Calculated properties

Crystal & Symmetry & Theory & Result \\
\hline
Y-Au-Al compound YAu$_{2}$Al & P6$_{3}$/mmc & r2SCAN & atomic volume 20.1 Å^3/atom \\
Y$_{2}$O$_{2}$(O$_{2}$) & C2/m & r2SCAN & r2SCAN Boltzmann-transport lattice thermal conductivity κ$_{l}$ along the best-conducting direction at 300 K 18.67 W/m-K \\